First-principles data

UPdSb2 (P4/nmm), neutral Pd interstitial, 32-atom cell | rVV10 | D(E) averaged from about 0.4 eV below to about 0.4 eV above EF 1.404 states/eV per atom | spin polarization around the Fermi energy -2.54 % | M_tot per cell 0.673 μ_B | maximum spin magnetic moment on a single atom 2.146 μ_B
Mo3NbSe6Te2 (#156), substitutional iodine impurity at the tellurium site (I_{Te}) (site 1 of 2), 1 in 8 | r²SCAN+rVV10 | D(E) averaged from about 0.4 eV below to about 0.4 eV above EF 0.335 states/eV per atom
Pd6BBi2 (#225), substitutional tin impurity at the bismuth site (Sn_{Bi}), 1 in 8 | DFT (r2SCAN) | D(E) averaged from about 0.4 eV below to about 0.4 eV above EF 0.553 states/eV per atom
CaNi4AsP2 (P4/mmm), neutral P-on-As antisite, 32-atom cell | hybrid DFT (HSE06) | D(E) averaged from about 0.4 eV below to about 0.4 eV above EF 0.416 states/eV per atom
Fe3Sn intermetallic (#194), substitutional zinc impurity at the tin site (Zn_{Sn}), 1 in 6 | hybrid DFT (HSE06) | D(E) averaged from about 0.4 eV below to about 0.4 eV above EF 0.308 states/eV per atom | spin polarization around the Fermi energy -25.41 %
SrMgPdZn intermetallic (#160) | HSE12s | D(E) averaged from about 0.4 eV below to about 0.4 eV above EF 0.440 states/eV per atom
Cu2SiGeO6 (#25) | SOGGA | D(E) averaged from about 0.4 eV below to about 0.4 eV above EF 0.409 states/eV per atom
Sr2MgRh4As3 (strontium magnesium rhodium arsenide) (#21), substitutional gallium impurity at the arsenic site (Ga_{As}) (4-fold site), 1 in 9 | DFT (r2SCAN) | D(E) averaged from about 0.4 eV below to about 0.4 eV above EF 0.531 states/eV per atom
La3Pt4Ge2 (lanthanum platinum germanide) (#12), neutral vacant lanthanum site (Va_{La}) (site 1 of 2), 27-atom cell | BEEF-vdW (remark: doubtful: the cell's symmetry or starting geometry may have kept it from a lower structure) | D(E) averaged from about 0.4 eV below to about 0.4 eV above EF 0.666 states/eV per atom
CaAg3Ga3 intermetallic (#11) | r²SCAN+D4 | D(E) averaged from about 0.4 eV below to about 0.4 eV above EF 0.347 states/eV per atom
Pt2SSeTe2 (#164), substitutional bromine impurity at the sulfur site (Br_{S}), 1 in 6 | r²SCAN+D3(BJ) | D(E) averaged from about 0.4 eV below to about 0.4 eV above EF 0.389 states/eV per atom
CuSnSb (copper tin antimonide) (#156), neutral vacant antimony site (Va_{Sb}), 27-atom cell | DFT (LDA) | D(E) averaged from about 0.4 eV below to about 0.4 eV above EF 0.401 states/eV per atom
Y3SnGe3 (Cmcm) | DFT (r2SCAN) | D(E) averaged from about 0.4 eV below to about 0.4 eV above EF 0.307 states/eV per atom | Y3Ge4–Y3Sn4 mixing energy (Cmcm endmembers as reference) -28.01 meV/atom
ScIrAu2 intermetallic (#123) | HLE17 | D(E) averaged from about 0.4 eV below to about 0.4 eV above EF 0.217 states/eV per atom
Ti3NbGe8 (C222), V substituting for Nb, 1 in 4 | DFT (PBEsol) | D(E) averaged from about 0.4 eV below to about 0.4 eV above EF 0.333 states/eV per atom
WMo3 intermetallic (#223), neutral antisite molybdenum on the tungsten sublattice (Mo_{W}), 32-atom cell | r²SCAN+SOC | D(E) averaged from about 0.4 eV below to about 0.4 eV above EF 0.551 states/eV per atom
TiNbWN3 (titanium niobium tungsten nitride) (#174), neutral vacant tungsten site (Va_{W}), 36-atom cell | rev-vdW-DF2 (remark: doubtful: the average over energy may be far from the value at the Fermi level itself, and can even change the other way) | D(E) averaged from about 0.4 eV below to about 0.4 eV above EF 0.206 states/eV per atom
Pt3Nb2S8Se2 (#164), neutral vacant platinum site (Va_{Pt}) (next to 6 Se), 45-atom cell | DFT (LDA) (remark: doubtful: the cells may differ in a second way, such as a distortion that only some of them made, so their differences needn't come from the stated change) | D(E) averaged from about 0.4 eV below to about 0.4 eV above EF 0.391 states/eV per atom
AuAg12Sn3 intermetallic (#38), neutral antisite gold on the silver sublattice (Au_{Ag}) (site 1 of 7), 32-atom cell | hybrid DFT (HSE06) | D(E) averaged from about 0.4 eV below to about 0.4 eV above EF 0.250 states/eV per atom
Y2Ir3Rh intermetallic (#166), substitutional cobalt impurity at the rhodium site (Co_{Rh}), 1 in 4 | hybrid DFT (HSE06) | D(E) averaged from about 0.4 eV below to about 0.4 eV above EF 0.523 states/eV per atom
Lu2Rh5B4 (lutetium rhodium boride) (#69) | DFT (LDA) | D(E) averaged from about 0.4 eV below to about 0.4 eV above EF 0.325 states/eV per atom
A15 PdV3, substitutional platinum impurity at the vanadium site (Pt_{V}), 1 in 24 | WC | D(E) averaged from about 0.4 eV below to about 0.4 eV above EF 1.265 states/eV per atom
Ta3NbC (tantalum niobium carbide) (#2) | r²SCAN+SOC | D(E) averaged from about 0.4 eV below to about 0.4 eV above EF 0.642 states/eV per atom
IrRh2Al3 intermetallic (#123), neutral vacant iridium site (Va_{Ir}), 24-atom cell | MS-B86bl | D(E) averaged from about 0.4 eV below to about 0.4 eV above EF 0.287 states/eV per atom
CuIn intermetallic (#194), substitutional cadmium impurity at the indium site (Cd_{In}), 1 in 12 | DFT (r2SCAN) (remark: doubtful) | D(E) averaged from about 0.4 eV below to about 0.4 eV above EF 0.357 states/eV per atom
SnNi4GeS8 (#216) | DFT (r2SCAN) | D(E) averaged from about 0.4 eV below to about 0.4 eV above EF 0.723 states/eV per atom | Ni2GeS4–Ni2SnS4 mixing energy (Fd-3m endmembers as reference) 6.362 meV/atom
WAl5 (P6322) | TASK | D(E) averaged from about 0.4 eV below to about 0.4 eV above EF 0.158 states/eV per atom
NbVB (I4/mmm), neutral B vacancy, 30-atom cell | AM05 | D(E) averaged from about 0.4 eV below to about 0.4 eV above EF 0.534 states/eV per atom
NbTi3C2N2 (#160), substitutional silicon impurity at the carbon site (Si_{C}) (next to 6 Ti), 1 in 8 | DFT (PBEsol) | D(E) averaged from about 0.4 eV below to about 0.4 eV above EF 0.373 states/eV per atom
L12 PdCu3 (Pm-3m), As substituting for Cu, 16.7% As | mBEEF | D(E) averaged from about 0.4 eV below to about 0.4 eV above EF 0.355 states/eV per atom
Zr8C3N2 (#12) | hybrid DFT (HSE06) | D(E) averaged from about 0.4 eV below to about 0.4 eV above EF 0.309 states/eV per atom
PtPdAuBi intermetallic (#216), neutral vacant palladium site (Va_{Pd}), 32-atom cell | hybrid DFT (HSE06) (remark: doubtful) | D(E) averaged from about 0.4 eV below to about 0.4 eV above EF 0.305 states/eV per atom